Relaxed structures from a DFT study of an O vacancy near the interface of orthorhombic HfO2(100) on amorphous Al2O3

They can include metastable forms and reference structures, such as a clean host or a free molecule. Learned potentials proposed many of the starting structures, and made any amorphous part.

A periodic cell (Al108Hf100O361, charge +1, net moment 1 μB), relaxed in HSE06:
569
Lattice="11.312 11.2991 0 -11.2096 11.2991 0 0 0 24.4026" pbc="T T T"
O -4.121 15.232 0.019
O 7.149 15.244 0.01
O -7.655 8.145 0.109
O 3.585 8.155 0.133
O -3.815 8.691 0.126
O 7.472 8.694 0.127
O -6.771 10.738 0.092
O 4.496 10.758 0.081
O -5.025 12.874 0.078
O 6.249 12.887 0.082
O 1.377 3.398 0.153
O -2.676 6.097 0.162
O 1.413 14.693 0.153
O -6.524 15.78 0.248
O 4.731 15.767 0.231
O -2.639 17.403 0.157
O -1.217 10.018 0.4
O 10.051 10.048 0.375
O -0.165 6.484 0.514
O -9.444 10.951 0.53
O -2.218 13.482 0.53
O 9.073 13.506 0.54
O -0.131 17.756 0.527
O 1.8 10.934 0.567
Hf -4.851 11.038 0.917
Hf 6.436 11.057 0.924
Hf 4.127 6.353 1.046
Hf 4.175 17.659 1.049
Hf -2.433 4.241 1.135
Hf -9.302 12.947 1.108
Hf 1.941 12.966 1.125
Hf -2.385 15.54 1.126
Hf -0.149 19.624 1.212
Hf -0.183 8.291 1.319
Hf 1.071 5.066 1.377
Hf 3.296 9.752 1.424
Hf 1.11 16.363 1.41
Hf -3.761 7.192 1.488
Hf -8.013 9.689 1.456
Hf -1.363 11.911 1.546
Hf 9.917 11.921 1.55
Hf -5.68 14.306 1.451
Hf 5.572 14.32 1.452
Hf -3.685 18.514 1.507
O -7.445 13.112 1.818
O 3.811 13.089 1.81
O -3.107 10.897 1.975
O 8.159 10.923 1.973
O -0.664 4.164 2.141
O -0.621 15.344 2.086
O 1.59 19.855 2.07
O -5.374 6.154 2.224
O 5.864 6.26 2.261
O -1.886 7.91 2.371
O 5.112 10.166 2.429
O -1.785 19.21 2.409
O 0.443 1.166 2.482
O 2.771 5.652 2.518
O -6.17 10.174 2.453
O 0.482 12.438 2.497
O -3.918 14.712 2.542
O 7.342 14.705 2.536
O 2.845 16.923 2.514
O -7.407 7.963 2.717
O 3.693 8.061 2.73
O -5.158 12.505 2.677
O 6.097 12.504 2.68
O 1.619 3.41 2.759
O -2.943 5.653 2.781
O -0.658 10.162 2.828
O 1.677 14.676 2.754
O -2.891 16.957 2.772
O -0.65 21.54 2.844
O 0.386 6.672 2.979
O -4.176 8.508 3.115
O 7.099 8.532 3.126
O -8.597 10.882 3.13
O 2.662 10.857 3.114
O 0.448 17.663 3.119
O -1.827 13.036 3.231
O 9.44 13.082 3.219
O 4.928 15.216 3.217
O -6.328 15.255 3.196
Hf -2.486 9.622 3.666
Hf 8.795 9.629 3.697
Hf -6.862 11.919 3.702
Hf 4.391 11.934 3.705
Hf -0.144 2.889 3.771
Hf -4.697 5.106 3.841
Hf -0.104 14.187 3.764
Hf -4.637 16.414 3.84
Hf 2.167 18.696 3.772
Hf 2.135 7.361 3.868
Hf -1.419 6.344 4.038
Hf 3.08 4.041 4.099
Hf -5.948 8.611 4.081
Hf 5.313 8.599 4.075
Hf -10.436 10.851 4.099
Hf 0.826 10.881 4.099
Hf -3.673 13.128 4.07
Hf 7.591 13.13 4.061
Hf 3.113 15.367 4.1
Hf -1.361 17.639 4.066
O 1.007 8.852 4.594
O -3.554 11.06 4.624
O 7.714 11.073 4.63
O -8.029 13.301 4.616
O 3.217 13.299 4.614
O -1.253 4.344 4.681
O -5.823 6.576 4.7
O 5.412 6.572 4.699
O -1.25 15.612 4.662
O 1.009 20.116 4.653
O -2.053 8.075 5.042
O 0.163 1.29 5.112
O 2.417 5.788 5.11
O 4.681 10.347 5.081
O -6.576 10.358 5.104
O 0.204 12.605 5.128
O 2.465 17.114 5.116
O -2.02 19.382 5.076
O -4.299 14.837 5.165
O 6.972 14.829 5.165
O -3.182 5.815 5.348
O -5.421 12.592 5.342
O 5.831 12.59 5.34
O 1.317 3.531 5.384
O -7.711 8.089 5.359
O 3.562 8.071 5.393
O -0.909 10.337 5.396
O 10.338 10.333 5.408
O 1.361 14.844 5.375
O -3.155 17.115 5.352
O -0.118 6.571 5.738
O -4.663 8.825 5.803
O 6.581 8.821 5.793
O -9.175 11.05 5.837
O 2.09 11.062 5.831
O -2.419 13.325 5.829
O 8.863 13.335 5.818
O -6.887 15.573 5.836
O 4.372 15.578 5.834
O -0.14 17.848 5.812
Hf -2.552 4.073 6.391
Hf 4.229 6.324 6.417
Hf -0.294 8.604 6.36
Hf -4.771 10.857 6.369
Hf 6.486 10.855 6.365
Hf -9.263 13.077 6.389
Hf 1.995 13.093 6.389
Hf -2.502 15.373 6.392
Hf 4.26 17.636 6.388
Hf -0.241 19.898 6.381
Hf 0.95 5.112 6.719
Hf -3.531 7.388 6.699
Hf -8.007 9.652 6.733
Hf 3.249 9.66 6.732
Hf -1.268 11.914 6.711
Hf 9.991 11.912 6.71
Hf -5.732 14.154 6.735
Hf 5.524 14.156 6.732
Hf 1.011 16.424 6.715
Hf -3.467 18.697 6.704
O -5.205 6.228 7.245
O -0.73 3.97 7.299
O 6.062 6.235 7.252
O 1.526 8.545 7.268
O -2.973 10.77 7.295
O 8.282 10.772 7.296
O -7.44 13 7.292
O 3.818 13.001 7.289
O -0.677 15.26 7.291
O 1.581 19.843 7.292
O 0.465 1.115 7.715
O 2.722 5.644 7.687
O -1.75 7.923 7.713
O 0.52 12.413 7.72
O -3.965 14.703 7.749
O 7.296 14.702 7.743
O 2.784 16.944 7.697
O -1.705 19.226 7.746
O -6.211 10.164 7.777
O 5.043 10.168 7.768
O 1.608 3.372 8.029
O -2.839 5.646 7.959
O -7.366 7.915 7.972
O 3.889 7.916 7.984
O -0.641 10.158 7.993
O -5.081 12.439 8.006
O 6.178 12.439 8.004
O 1.662 14.674 8.023
O -2.786 16.948 7.959
O -0.592 21.459 8.001
O 0.385 6.267 8.425
O -4.092 8.469 8.449
O 7.16 8.481 8.444
O 0.446 17.558 8.446
O -8.56 10.754 8.493
O 2.698 10.75 8.492
O -1.83 13.046 8.475
O 9.429 13.049 8.473
O -6.315 15.269 8.472
O 4.949 15.257 8.476
Hf -0.191 2.842 9.026
Hf -4.654 5.128 8.989
Hf 2.117 7.354 8.979
Hf -2.429 9.672 9.045
Hf -6.828 11.866 9.025
Hf 4.43 11.869 9.022
Hf -0.139 14.146 9.021
Hf -4.597 16.428 8.995
Hf 2.175 18.651 8.984
Hf 8.83 9.672 9.052
Hf -1.412 6.356 9.335
Hf -10.427 10.762 9.286
Hf 0.83 10.77 9.284
Hf -1.358 17.659 9.339
Hf 3.096 3.986 9.353
Hf -5.883 8.535 9.386
Hf 5.374 8.537 9.389
Hf -3.63 13.131 9.407
Hf 7.629 13.131 9.405
Hf 3.147 15.289 9.35
O -5.906 6.496 9.813
O 5.357 6.497 9.815
O 0.939 8.761 9.899
O -8.019 13.248 9.919
O 3.237 13.248 9.916
O 0.991 20.057 9.908
O -1.226 4.337 9.982
O -3.566 11.107 9.955
O 7.693 11.11 9.959
O -1.181 15.632 9.98
O 2.439 5.719 10.213
O 2.493 17.017 10.223
O 0.199 1.192 10.278
O 0.244 12.495 10.281
O -4.228 14.872 10.337
O 7.037 14.872 10.333
O -1.993 8.087 10.383
O -1.945 19.388 10.394
O -3.228 5.855 10.514
O -6.53 10.299 10.483
O 4.728 10.301 10.48
O -3.177 17.154 10.516
O -7.744 8.03 10.629
O 3.513 8.031 10.632
O -0.985 10.385 10.595
O 10.276 10.385 10.6
O 1.307 3.462 10.695
O -5.488 12.628 10.682
O 5.769 12.63 10.682
O 1.357 14.764 10.691
O -4.521 8.851 10.997
O 6.737 8.852 10.999
O 8.902 13.318 11.149
O -0.188 6.585 11.164
O -9.163 10.881 11.175
O 2.094 10.883 11.172
O -2.365 13.317 11.151
O -6.875 15.524 11.204
O 4.388 15.524 11.206
O -0.141 17.883 11.172
Hf -9.339 12.856 11.496
Hf 1.92 12.858 11.494
Hf -2.669 4.138 11.627
Hf 4.084 6.26 11.599
Hf -0.244 8.71 11.62
Hf -2.616 15.437 11.629
Hf 4.137 17.558 11.601
Hf -0.194 20.009 11.626
Hf -4.767 10.813 11.678
Hf 6.49 10.814 11.678
Hf 0.796 5.029 11.879
Hf -3.417 7.382 11.938
Hf 0.85 16.329 11.88
Hf -3.367 18.682 11.94
Hf -7.882 9.507 12.089
Hf 3.375 9.509 12.088
Hf -1.24 11.906 12.147
Hf 10.019 11.906 12.149
Hf -5.89 14.029 12.187
Hf 5.368 14.028 12.189
O -5.377 6.791 12.325
O 5.882 6.79 12.326
O -0.859 4.091 12.635
O -0.805 15.389 12.634
O 2.36 5.896 12.706
O -2.867 10.63 12.671
O 8.392 10.631 12.673
O -7.808 13.261 12.724
O 3.451 13.259 12.725
O 2.413 17.193 12.711
O 1.491 8.499 12.759
O 1.545 19.798 12.761
O 0.396 1.625 12.902
O 0.448 12.924 12.902
O -4.122 14.679 12.94
O 7.139 14.679 12.938
O -2.96 5.681 13.069
O -1.614 8.055 13.094
O -0.201 10.306 13.081
O -2.908 16.981 13.07
O -1.565 19.355 13.099
O -0.149 21.605 13.084
O -6.065 9.775 13.154
O 5.191 9.777 13.152
O -5.112 12.222 13.178
O 6.148 12.223 13.179
O -7.458 7.686 13.392
O 3.801 7.686 13.392
O -3.894 8.211 13.817
O 7.363 8.213 13.816
O -1.869 1.943 13.892
Al -0.335 2.955 13.923
O 1.364 3.854 13.878
Al -5.654 7.762 13.866
Al 5.604 7.761 13.867
O -8.404 10.406 13.872
O 2.852 10.407 13.871
O -1.818 13.241 13.891
Al -0.284 14.254 13.924
O 1.417 15.149 13.883
Al 2.102 7.135 14.015
Al 2.154 18.434 14.017
Al -2.615 9.474 14.05
Al 8.644 9.474 14.051
O -6.802 15.073 14.101
O 4.458 15.069 14.105
Al 2.885 2.881 14.153
Al 1.184 9.88 14.168
Al 2.935 14.173 14.157
Al 1.239 21.179 14.167
Al -3.321 14.012 14.34
Al 7.94 14.014 14.34
O 0.319 6.341 14.423
O 0.369 17.64 14.427
Al -3.601 5.727 14.712
Al -1.113 7.329 14.704
Al -3.55 17.025 14.712
Al -1.062 18.629 14.708
O -5.352 6.058 14.774
O 5.909 6.06 14.776
Al -4.836 11.634 14.805
Al 6.424 11.636 14.806
Al -7.064 9.916 14.978
Al 4.194 9.918 14.975
Al 4.463 5.14 15.173
O -3.504 10.52 15.236
O 7.756 10.522 15.236
Al 4.513 16.439 15.173
O 2.752 5.791 15.329
O 1.573 8.393 15.262
O 2.803 17.09 15.331
O 1.625 19.692 15.262
O -3.205 4.128 15.394
Al 0.97 4.941 15.374
O -1.261 9.022 15.371
O -3.154 15.426 15.393
Al 1.021 16.239 15.375
O -1.212 20.322 15.374
O -6.018 8.492 15.459
O 5.239 8.494 15.459
O -4.253 13.114 15.48
O 7.006 13.117 15.479
O -8.863 13.4 15.53
O 2.401 13.388 15.533
O -0.493 3.851 15.56
O -10.491 10.945 15.607
O 0.767 10.941 15.611
O -0.444 15.15 15.56
O -2.358 6.571 15.709
O -2.31 17.87 15.709
O -6.212 11.283 15.778
O 5.048 11.284 15.778
O -8.043 9.914 16.496
O 3.214 9.919 16.494
Al -9.541 12.195 16.483
Al 1.723 12.186 16.491
Al -1.924 3.99 16.626
Al -0.288 9.926 16.566
Al -1.875 15.288 16.626
Al -0.236 21.23 16.561
O 4.43 4.861 16.925
Al 2.201 8.612 16.919
Al -3.082 10.271 16.932
Al 8.18 10.271 16.93
O 4.482 16.158 16.925
Al 2.253 19.908 16.92
Al -5.166 8.114 16.963
Al 6.092 8.115 16.961
O -2.218 2.33 17.242
O 1.157 5.22 17.196
Al -3.915 13.288 17.171
Al 7.346 13.289 17.171
O -2.165 13.628 17.241
O 1.208 16.512 17.197
O -3.432 8.598 17.295
O 7.826 8.6 17.295
Al 2.912 5.643 17.445
O -4.635 6.436 17.401
O -1.483 10.866 17.428
O 9.779 10.869 17.426
Al 2.962 16.938 17.448
O -4.586 17.736 17.401
Al -6.928 10.959 17.464
Al 4.333 10.959 17.463
Al -2.733 6.861 17.642
Al -2.685 18.159 17.639
O 0.482 1.393 17.722
O 3.084 7.362 17.743
O -3.929 11.601 17.749
O 7.327 11.6 17.745
O 0.536 12.68 17.73
O 3.133 18.657 17.743
O 0.718 9.141 17.793
O -8.415 11.948 17.837
O 2.847 11.943 17.848
O 0.767 20.44 17.787
O -5.937 9.382 17.89
O 5.319 9.381 17.89
O -4.791 14.503 17.924
O 6.468 14.5 17.929
Al -5.293 16.144 17.889
Al 5.968 16.144 17.887
O -2.311 5.064 17.969
O -2.263 16.361 17.969
Al -1.179 1.215 18.158
O -0.974 7.138 18.243
Al -1.128 12.512 18.155
O -0.925 18.431 18.237
Al 0.214 5.839 18.574
Al 0.263 17.131 18.573
O -6.173 11.559 19
O 5.088 11.556 19
Al -9.566 12.39 19.148
Al 1.694 12.38 19.16
O 3.091 5.334 19.269
Al 0.045 8.318 19.297
O 3.137 16.628 19.271
Al 0.092 19.614 19.282
O 1.211 6.984 19.474
Al -4.335 11.392 19.461
Al 6.927 11.394 19.458
O 1.257 18.278 19.47
Al -6.291 9.213 19.578
Al 4.969 9.217 19.577
O 5.873 16.245 19.648
O -1.131 2.089 19.742
O 1.652 2.84 19.722
O -3.313 6.794 19.71
Al 3.047 7.229 19.727
O -1.082 13.38 19.74
O 1.701 14.13 19.731
O -5.386 16.244 19.651
O -3.266 18.093 19.706
Al 3.094 18.524 19.73
O -0.462 4.721 19.756
O -6.302 7.472 19.845
O 4.961 7.476 19.848
O -8.065 9.181 19.812
O 3.196 9.182 19.824
O -0.413 16.014 19.756
Al -2.267 5.128 19.939
Al -2.217 16.425 19.938
O 0.532 11.139 19.969
O -10.732 11.152 19.954
O -1.467 8.876 20.132
O -2.508 11.448 20.08
O 8.753 11.456 20.062
O -1.423 20.174 20.122
Al 3.029 3.873 20.21
Al 3.074 15.171 20.217
O -3.183 3.686 20.301
Al -4.988 6.458 20.323
Al 6.272 6.457 20.325
O -4.864 9.959 20.34
O 6.396 9.961 20.342
O -6.79 14.126 20.28
O 4.467 14.125 20.278
O -3.13 14.983 20.305
Al 0.06 3.183 20.383
Al -6.776 12.377 20.424
Al 4.486 12.378 20.42
O -4.456 12.921 20.354
O 6.803 12.92 20.357
Al 0.107 14.475 20.387
Al -4.976 14.673 20.414
Al 6.283 14.674 20.406
O -8.461 11.86 20.501
O 2.802 11.853 20.518
Al 10.21 10.558 20.645
Al -2.665 13.253 20.631
Al 8.597 13.258 20.631
Al -9.217 10.216 20.727
Al 2.04 10.209 20.745
Al -1.051 10.555 20.667
O 0.824 8.906 20.997
O 0.866 20.216 20.958
Al -2.389 7.674 21.134
Al -2.347 18.976 21.122
O -1.987 5.969 21.558
O -1.935 17.278 21.551
O 3.034 7.15 21.793
O 3.068 18.449 21.788
O 2.501 4.275 21.909
O 5.044 11.605 21.947
O 2.545 15.572 21.915
O -3.549 8.69 22.042
O 7.713 8.695 22.038
O -6.219 11.605 21.951
O 0.193 2.75 22.095
O -4.88 6.25 22.06
Al -4.947 10.255 22.085
Al 6.314 10.255 22.087
O 0.238 14.036 22.099
O -4.819 17.551 22.063
O -5.056 14.826 22.24
O 6.198 14.828 22.233
O 0.466 6.332 22.437
Al 0.28 8.089 22.441
O -8.501 10.074 22.406
O 2.756 10.066 22.43
O -0.977 10.518 22.422
O 10.264 10.539 22.397
O -2.532 13.36 22.405
O 8.731 13.375 22.408
O 0.51 17.628 22.435
Al 0.325 19.384 22.391
O -5.996 8.874 22.538
Al 2.123 5.879 22.612
O 5.273 8.875 22.562
Al 2.169 17.178 22.628
Al -7.694 8.526 22.784
Al 3.576 8.521 22.794
Al 1.77 2.968 22.883
O -1.437 7.962 22.883
Al 1.813 14.265 22.889
O -1.384 19.267 22.89
Al -4.714 7.763 23.096
Al 6.564 7.761 23.105
Al -7.573 11.444 23.09
Al 3.685 11.455 23.073
Al -1.247 5.998 23.279
Al -4.017 13.787 23.314
Al 7.239 13.803 23.306
Al -1.199 17.292 23.278
Al -1.122 2.476 23.417
Al -2.442 9.542 23.406
Al 8.825 9.563 23.382
O -3.85 10.841 23.38
O 7.412 10.847 23.375
O -8.487 12.903 23.392
O 2.755 12.893 23.404
Al -1.078 13.762 23.418
Al -5.185 16.275 23.379
Al 6.067 16.274 23.376
O -1.235 4.231 23.791
Al 0.258 10.62 23.831
O -1.217 15.519 23.769
O 0.87 20.202 23.819
Al 0.32 21.945 23.788
O 0.819 8.868 23.912
O -0.134 1.101 24.205
O -0.09 12.386 24.224
O 2.429 5.813 24.338
O -5.375 6.662 24.314
O 5.882 6.664 24.316
O 2.467 17.11 24.355
